Simulation summary

Compound  Space group  System  Theory  tin isomer shift referenced to SnO2 or CaSnO3 [mm/s]  tin quadrupole splitting Δ [mm/s]  Electric field gradient (EFG) V_zz at tin nuclei [×10²¹ V/m²]  η_Q(Sn)
BaPt2SnSb  P2_1/m, no. 11  119Sn Mössbauer spectrum  r2SCAN  1.77  -0.51  5.45  0.87